We ran r2SCAN+rVV10 with HSE06 band edges on Ru_i in 2H-WSe2 (remark: a lower state may be missing) and found that its no-phonon line energy for hole trapping by the defect in charge state -1 is 0.92 eV, its relaxation energy for hole capture in charge state -1 is 0.10 eV, its mean phonon energy of the q → q + 1 hole-capture transition with q = -1 is 27 meV, its lower-bound estimate of the Huang–Rhys parameter S for hole trapping in charge state -1 is 3.6, its classical barrier ΔEb for non-radiative hole capture in the -1 charge state is 1.77 eV and its FWHM at 300 K of the luminescence from hole capture by a centre of charge -1 is 0.17 eV. We ran DD-RSH-CAM on P_S in greenockite (CdS) (remark: a charge may not be stable; this method missed its lab check on levels) and found that its zero-phonon line energy E_ZPL for capture of an electron by the defect with charge 0 is 1.61 eV, its lattice reorganization energy λ (e⁻ capture, initial q = 0) is 0.49 eV, its avg. phonon energy (e⁻ capture at q = 0) is 25 meV, its lower bound to the Huang-Rhys S factor for electron capture at a centre in charge state 0 is 19.3, its classical barrier height Eb for radiationless electron capture at defect charge 0 is 0.65 eV and its luminescence band maximum for radiative capture of an electron by the defect with charge 0 is 1.13 eV. When Fe_i in t-HfO2 is calculated with HSE06 (remark: a lower state may be missing; this method missed its lab check on levels), the no-phonon line energy for hole trapping by the defect in charge state +1 is 3.52 eV, the relaxation energy for hole capture in charge state +1 is 0.91 eV, the mean phonon energy of the q → q + 1 hole-capture transition with q = +1 is 66 meV, the classical barrier ΔEb for non-radiative hole capture in the +1 charge state is 1.86 eV, the luminescence band maximum for radiative capture of a hole by the defect with charge +1 is 2.60 eV and the FWHM at 300 K of the luminescence from hole capture by a centre of charge +1 is 0.62 eV. When interstitial Ni in hexagonal La2O3 (P-3m1) is calculated with HSE06 (remark: a lower state may be missing; this method missed its lab check on levels), the zero-phonon line energy E_ZPL for capture of an electron by the defect with charge +2 is 2.71 eV, the lattice reorganization energy λ (e⁻ capture, initial q = +2) is 1.31 eV, the avg. phonon energy (e⁻ capture at q = +2) is 50 meV, the classical barrier height Eb for radiationless electron capture at defect charge +2 is 0.37 eV, the luminescence band maximum for radiative capture of an electron by the defect with charge +2 is 1.40 eV and the spectral width of the emission at T = 300 K (e⁻ capture, initial q = +2) is 0.70 eV. When Ti_i in α-Si3N4 is calculated with r2SCAN with HSE06 band edges (remark: a lower state may be missing), the no-phonon line energy for hole trapping by the defect in charge state +1 is 3.67 eV, the relaxation energy for hole capture in charge state +1 is 0.63 eV, the mean phonon energy of the q → q + 1 hole-capture transition with q = +1 is 85 meV, the lower-bound estimate of the Huang–Rhys parameter S for hole trapping in charge state +1 is 7.4, the classical barrier ΔEb for non-radiative hole capture in the +1 charge state is 3.70 eV and the FWHM at 300 K of the luminescence from hole capture by a centre of charge +1 is 0.56 eV. When Ti on Hf's site in HfSiO4 (I41/amd) is calculated with DD-RSH-CAM (remark: this method missed its lab check on levels), the zero-phonon line energy E_ZPL for capture of an electron by the defect with charge 0 is 4.60 eV, the lattice reorganization energy λ (e⁻ capture, initial q = 0) is 1.13 eV, the avg. phonon energy (e⁻ capture at q = 0) is 94 meV, the lower bound to the Huang-Rhys S factor for electron capture at a centre in charge state 0 is 12.0, the classical barrier height Eb for radiationless electron capture at defect charge 0 is 2.67 eV and the luminescence band maximum for radiative capture of an electron by the defect with charge 0 is 3.47 eV. We ran HSE06 on interstitial O in rutile MgF2 (P42/mnm) (remark: a lower state may be missing; this method missed its lab check on levels) and found that its no-phonon line energy for hole trapping by the defect in charge state -1 is 4.88 eV, its relaxation energy for hole capture in charge state -1 is 3.77 eV, its mean phonon energy of the q → q + 1 hole-capture transition with q = -1 is 44 meV, its lower-bound estimate of the Huang–Rhys parameter S for hole trapping in charge state -1 is 86.5 and its classical barrier ΔEb for non-radiative hole capture in the -1 charge state is 0.08 eV. When Li on Be's site in wurtzite BeO (P63mc) is calculated with DD-RSH-CAM (remark: a lower state may be missing; this method missed its lab check on levels), the zero-phonon line energy E_ZPL for capture of an electron by the defect with charge 0 is 9.32 eV, the lattice reorganization energy λ (e⁻ capture, initial q = 0) is 1.81 eV, the avg. phonon energy (e⁻ capture at q = 0) is 104 meV, the lower bound to the Huang-Rhys S factor for electron capture at a centre in charge state 0 is 17.4, the classical barrier height Eb for radiationless electron capture at defect charge 0 is 7.79 eV and the luminescence band maximum for radiative capture of an electron by the defect with charge 0 is 7.51 eV. We ran HSE06 on Ni_i in alpha-GeSe (remark: a lower state may be missing; this method missed its lab check on levels) and found that its no-phonon line energy for hole trapping by the defect in charge state 0 is 0.77 eV, its relaxation energy for hole capture in charge state 0 is 0.37 eV, its mean phonon energy of the q → q + 1 hole-capture transition with q = 0 is 18 meV, its lower-bound estimate of the Huang–Rhys parameter S for hole trapping in charge state 0 is 19.9, its classical barrier ΔEb for non-radiative hole capture in the 0 charge state is 0.11 eV and its luminescence band maximum for radiative capture of a hole by the defect with charge 0 is 0.41 eV. We ran r2SCAN with HSE06 band edges on As on Al's site in InAl7N8 (Cm) (an ordered alloy, on the 2a site with 4 N neighbours at a mean 1.91 Å) and found that its no-phonon line energy for hole trapping by the defect in charge state 0 is 2.69 eV, its relaxation energy for hole capture in charge state 0 is 1.15 eV, its mean phonon energy of the q → q + 1 hole-capture transition with q = 0 is 55 meV, its lower-bound estimate of the Huang–Rhys parameter S for hole trapping in charge state 0 is 20.8, its classical barrier ΔEb for non-radiative hole capture in the 0 charge state is 0.51 eV and its FWHM at 300 K of the luminescence from hole capture by a centre of charge 0 is 0.67 eV. When Cd_In in GaInZnO4 (R3m) is calculated with HSE06 (remark: may be too shallow; not checked against measurements), the zero-phonon line energy E_ZPL for capture of an electron by the defect with charge 0 is 2.38 eV, the lattice reorganization energy λ (e⁻ capture, initial q = 0) is 0.61 eV, the avg. phonon energy (e⁻ capture at q = 0) is 56 meV, the lower bound to the Huang-Rhys S factor for electron capture at a centre in charge state 0 is 10.8, the classical barrier height Eb for radiationless electron capture at defect charge 0 is 1.29 eV and the luminescence band maximum for radiative capture of an electron by the defect with charge 0 is 1.77 eV. We ran HSE06 on Zn_Si in 4H-SiC (Wyckoff 2b site, 4-fold coordinated by C, mean neighbour distance 1.89 Å) (remark: a charge may not be stable) and found that its zero-phonon line energy E_ZPL for capture of an electron by the defect with charge -1 is 1.90 eV, its lattice reorganization energy λ (e⁻ capture, initial q = -1) is 0.34 eV, its avg. phonon energy (e⁻ capture at q = -1) is 78 meV, its lower bound to the Huang-Rhys S factor for electron capture at a centre in charge state -1 is 4.4, its classical barrier height Eb for radiationless electron capture at defect charge -1 is 1.79 eV and its luminescence band maximum for radiative capture of an electron by the defect with charge -1 is 1.56 eV. We ran DD-RSH-CAM on Sn_As in CuAu-I AlGaAs2 (atomically ordered alloy) (remark: a lower state may be missing; this method missed its lab check on levels) and found that its zero-phonon line energy E_ZPL for capture of an electron by the defect with charge 0 is 1.42 eV, its lattice reorganization energy λ (e⁻ capture, initial q = 0) is 0.24 eV, its avg. phonon energy (e⁻ capture at q = 0) is 29 meV, its lower bound to the Huang-Rhys S factor for electron capture at a centre in charge state 0 is 8.4, its classical barrier height Eb for radiationless electron capture at defect charge 0 is 1.45 eV and its luminescence band maximum for radiative capture of an electron by the defect with charge 0 is 1.18 eV. When Au_Si in Si2ON2 (Cmc2_1) is calculated with HSE06, the zero-phonon line energy E_ZPL for capture of an electron by the defect with charge -1 is 3.36 eV, the lattice reorganization energy λ (e⁻ capture, initial q = -1) is 0.74 eV, the avg. phonon energy (e⁻ capture at q = -1) is 97 meV, the lower bound to the Huang-Rhys S factor for electron capture at a centre in charge state -1 is 7.7, the classical barrier height Eb for radiationless electron capture at defect charge -1 is 2.31 eV and the luminescence band maximum for radiative capture of an electron by the defect with charge -1 is 2.62 eV. When Re_In in zinc-blende InP (F-43m) is calculated with DD-RSH-CAM, the zero-phonon line energy E_ZPL for capture of an electron by the defect with charge +1 is 0.89 eV, the lattice reorganization energy λ (e⁻ capture, initial q = +1) is 0.11 eV, the luminescence band maximum for radiative capture of an electron by the defect with charge +1 is 0.78 eV and the spectral width of the emission at T = 300 K (e⁻ capture, initial q = +1) is 0.17 eV. When W_i in trigonal Te is calculated with r2SCAN+rVV10 with HSE06 band edges (remark: an unsure finite-size correction; a lower state may be missing; a charge may not be stable; this method missed its lab check on levels), the zero-phonon line energy E_ZPL for capture of an electron by the defect with charge +2 is 0.35 eV, the lattice reorganization energy λ (e⁻ capture, initial q = +2) is 0.06 eV and the spectral width of the emission at T = 300 K (e⁻ capture, initial q = +2) is 0.13 eV.